First-principles data

crystal; space group; system; method; remark; result
monoclinic hafnia; -; C-Mg pair (CO–MgHf); PBE0; -; "pairing energy (isolated defects minus complex) for C_O⁴⁺ + Mg_Hf²⁻ → (C_O-Mg_Hf)²⁺ 3.44 eV; pairing energy (isolated defects minus complex) for C_O³⁺ + Mg_Hf²⁻ → (C_O-Mg_Hf)⁺ 2.61 eV; pairing energy (isolated defects minus complex) for C_O²⁺ + Mg_Hf²⁻ → (C_O-Mg_Hf)⁰ 2.04 eV; pairing energy (isolated defects minus complex) for C_O⁰ + Mg_Hf²⁻ → (C_O-Mg_Hf)²⁻ 0.47 eV; pairing energy (isolated defects minus complex) for C_O²⁻ + Mg_Hf²⁻ → (C_O-Mg_Hf)⁴⁻ -1.53 eV"
α-quartz SiO2; P3221; vacancy of Si next to interstitial Li; PBE0; the host may rearrange around v_Si–Li_i(0); pairing energy (isolated defects minus complex) for V_Si⁻ + Li_i⁺ → (V_Si-Li_i)⁰ 2.38 eV